Compound, Symmetry, Case, lab value, Method, Remark, Result
gas-phase reaction GaCl2(hmds) → GaCl2 + hmds, -, hmds: bis(trimethylsilyl)amido, -, r²SCAN-D4//PBE0-D3(BJ), not checked against measurements, bond dissociation enthalpy at 298 K 357.0 kJ/mol
"phosphosilicate glass (P/Si molar ratio 0.125, simulated as Si32P4O74)", -, "reaction Si-O + H2O → Si-OH + H-O of one molecule with one Si-O bond, for one representative 1.6 Å Si–O bond, attacked Si coordinated by 4 O, leaving O by 2 Si, Si–O–Si angle 161°", -, PBE0-D3(BJ) on r²SCAN+rVV10 geometries, the same calculation in r2SCAN+rVV10 missed its lab check on reaction energies; the glass is a bond-switching model, "reaction energy (from the free gas and the empty glass, negative if favourable) 0.61 eV"
amorphous In-Zn-O with In:Zn = 1:5, -, "In atom (neighbours O at 2.03, 2.12, 2.14 and 2.21 Å; nearest metal Zn at 3.01 Å; 1.99 Å from the defect) with the most spin in its sphere at an O vacancy (charge +1; the missing O was bonded to 1 In and 3 Zn; nearest metals Zn at 2.0 Å, In at 2.0 Å, Zn at 2.3 Å, Zn at 2.4 Å and Zn at 3.6 Å)", -, r²SCAN, not checked against measurements; a learned potential made the glass; this method's Ga and In couplings were 30 to 70% too small in two measured radicals; the isotropic part lacks core polarization; this form is never the stable one in HSE06, isotropic ¹¹⁵In hyperfine coupling 1004 MHz; principal ¹¹⁵In hyperfine value (smallest in size) 954 MHz; principal ¹¹⁵In hyperfine value (middle in size) 956 MHz; principal ¹¹⁵In hyperfine value (largest in size) 1100 MHz
gas-phase oxidative addition of CH3CH2I to Ru(dmbd)(CO)2 to give Ru(C2H5)(dmbd)I(CO)2, -, "dmbd: 2,3-dimethylbutadiene", -, PBE0-D3(BJ)//ωB97X-D3(BJ), the same calculation in ωB97M-V missed its lab check on activation energies; backside and radical paths weren't searched, "activation enthalpy at 298 K (from separated reactants, singlet path) 46.2 kJ/mol"
4H-SiC, P63mc, "Cr on Si's site, in its lowest form at each charge", "SiC (4H, P63mc): defect level below the conduction band = 0.15 eV (for Cr, acceptor)", DD-r²SCAN, not checked against measurements, transition level above valence band (0/-1) 2.57 eV; pressure coefficient of the transition level's height above the valence band (0/-1) 14 meV/GPa; pressure coefficient of the transition level's depth below the conduction band (0/-1) -11 meV/GPa
second transition state in the aqueous cleavage of the Si-H bond of SiH(SiH3)2-H (a cluster model of silicon) by water (helped by HF), -, "3 further explicit waters, etchant at 1 mol/L, associative path; at this point: Si-H breaks and H transfer", -, B3LYP-D4/C-PCM, -, Si-H distance (bond to the leaving group) 1.809 Å; magnitude of the imaginary frequency 444 cm-1
3-layer stack of GaS in AbbA BccB CbbC stacking, -, "stacking listed bottom to top, anions in uppercase", -, r²SCAN+rVV10, not checked against measurements, interlayer binding energy (per interface) 15.49 meV/Å²; electrostatic potential step (vacuum above minus below) -10.3 mV; out-of-plane 2D polarization (positive upward) -0.091 pC/m
amorphous InGaZnO4, -, "O atom (bonded to 1 In, 1 Ga and 1 Zn; 2.98 Å from the defect) at an O vacancy (charge 0; the missing O was bonded to 2 In, 1 Ga and 1 Zn; nearest metals Ga at 1.4 Å, In at 2.0 Å, Zn at 2.5 Å, In at 2.7 Å and Zn at 3.2 Å)", -, LAK on r²SCAN geometries, such values missed their lab check; a learned potential made the glass, quadrupole coupling C_Q of ¹⁷O 5.13 MHz
gaseous TeO, -, name: tellurium monoxide, -, binary-encounter-Bethe (BEB) theory on Hartree-Fock orbitals with an ωB97M-V threshold, not checked against measurements, peak total electron-impact ionization cross section 6.09 Å²; electron energy at the peak of the ionization cross section 67 eV
gaseous Nb(NtBu)Br, -, name: bromo(tert-butylimido)niobium, -, ωB97M-V//ωB97X-D3(BJ), -, change in the cation's energy on relaxing from the neutral's geometry -0.18 eV; change in the anion's energy on relaxing from the neutral's geometry -0.35 eV
Zr_i (intralayer) in free-standing monolayer 1T-ZrS2, -, -, -, HSE, the same atoms are lower as another defect; such values missed their lab check, transition level above valence band (+1/0) 1.76 eV; transition level below conduction band (+1/0) 0.29 eV; transition level relative to the vacuum level (+1/0) -5.35 eV
uncovered (110) face of tungsten, -, "Cl atom (bonded to 3 W of the surface; one of 2 alike) of reacted WCl5 (split into Cl3W (on W) and 2 × Cl (on W)), surface concentration Γ = 0.88 nm⁻²", -, PBEsol ΔSCF on r²SCAN+rVV10 geometries, "its lab check passed, but had no case like this; other products may be lower", "core-level Cl 2p3/2 binding energy (from the Fermi level, calibrated to one measured line) 199.57 eV"
interstitial hydrogen in amorphous indium gallium oxide (In:Ga = 3:1), -, -, -, r²SCAN, a learned potential made the glass; not checked against measurements, "standard deviation over sites of the lowest single-hop barrier (charge +1, the proton moves to another O) 0.23 eV"
"Cu/Ti/Cu trilayer of fcc Cu(111) and hcp Ti(0001), the Ti being 7 atomic planes thick", -, "bottom-up layer order, 4:3:4 surface meshes in the common cell, largest strain 0.4%, in-plane misorientation of close-packed rows 30° between layers 1 and 2 and 30° between layers 2 and 3, twinned electrodes", -, LAK + Landauer transport, the same calculation in r2SCAN missed its lab check on sharp joins of pure metals; an idealized interface, specific resistance 7.18 fΩ m²; mean electron reflection probability 88.9 %; Landauer conductance per area 0.1238 ×10¹⁵ S/m²
gaseous As(SH), -, name: (sulfanyl)arsenic, -, r²SCAN-D4//ωB97X-D3(BJ), "the singlet is spin-contaminated, so the true gap is probably about twice this", electronic energy of the singlet relative to the triplet 0.18 eV
the reaction SiF3N(CH3)2* → N(CH3)2* + SiF3* on Si-terminated MnP-type RhSi(011) (axes b < a < c), -, -, -, optB88-vdW//rev-vdW-DF2, the same calculation in rev-vdW-DF2 missed its lab check, activation barrier from the adsorbed reactant 0.23 eV; energy of the transition state relative to the gas-phase reactant -0.73 eV
SiCl4 adsorbed on amorphous Al2O3 with 7.2 OH per nm², -, "coverage 0.90 per nm², intact", -, RPA+rSE@PBEsol//r²SCAN+rVV10, "not checked against measurements; one small patch, and a learned potential made the glass; the surface is metastable, as it has a lower form; a bond of the surface opens", adsorption energy (negative if bound) -0.77 eV
Al-site Mn at the [001] symmetric tilt Σ5 (210) boundary in the L1₂ intermetallic Al3Sc, -, "solute replacing Al at 1.9 Å from the GB plane, coverage of 1 atom per 1.12 nm²", -, r²SCAN, not checked against measurements, segregation energy from a substitutional site in bulk Al3Sc (negative if bound) -0.44 eV
gaseous ReO3(NEtMe), -, -, -, PBE0-D3(BJ), -, Re-O distance (centre to ligand) 1.697 Å; Re-N distance (centre to ligand) 1.895 Å; intrinsic atomic orbital charge on the central Re 2.02 e; Bader charge on the central Re 2.85 e
amorphous phase of In-Ga-Zn-O with 1:3:2 cation stoichiometry, -, "O vacancy holding one H (charge 0; as H on metal; the missing O was bonded to 1 Ga and 3 Zn; nearest metals Zn at 1.4 Å, Ga at 1.8 Å, Ga at 3.2 Å, Zn at 3.4 Å and Ga at 3.6 Å)", -, HSE06 on r²SCAN geometries, not checked against measurements; a learned potential made the glass; this form is never the stable one in HSE06, "standard deviation of the whole ESR pattern from In, Ga and H hyperfine splittings 64.2 mT; standard deviation of the whole ESR pattern from In, Ga and H hyperfine splittings (without the nucleus that adds most) 3.7 mT; participation ratio of the spin (as a share of a cell of about 170 atoms) 0.031"
CH2C(CH2)NC adsorbate on the Ni/Si-terminated NiSi(111) facet, -, -, -, optB88-vdW//rev-vdW-DF2, the same calculation in rev-vdW-DF2 missed its lab check, "formation energy (against CH4(g), NH3(g) and H2(g)) 4.65 eV"
the reaction HCOOH* → COOH* + H* on Cu(111), -, -, -, harmonic transition-state theory on RPBE//rev-vdW-DF2, -, "log10 of the backward rate constant in s⁻¹ (300 °C, per site at unit coverages) 6.5; log10 of the reaction probability per collision from the gas (300 °C) -15.5"
uncovered (111) face of rhodium, -, "C atom (bonded to 3 H and N; one of 8 alike) of intact adsorbed Sn(NMe2)4, surface concentration Γ = 1.01 nm⁻²", -, RPBE ΔSCF on r²SCAN+rVV10 geometries, "its lab check passed, but had no case like this; partly dissociated, with a bond stretched by over 18%; at best metastable, as a reacted form is lower; the hole is probably overscreened in this small cell; a charge-transfer final state, so the main line may lie higher", "core-level C 1s binding energy (from the Fermi level, calibrated to one measured line) 285.18 eV"
amorphous Ta2O5 with 4.7 OH per nm², -, "bis(ethylcyclopentadienyl)ruthenium adsorbed on a full inhibitor layer of acetylacetone (enol) (bound by Hacac + OH* → C5H7O2* + H2O; 3.1 per nm²), 1.27 nm² cell", -, ωB97M-V//r²SCAN+rVV10, not checked against measurements; crowded by its periodic images; one patch of a glass that a learned potential made; the slab has a lower form, molecular adsorption energy (negative if bound) -1.08 eV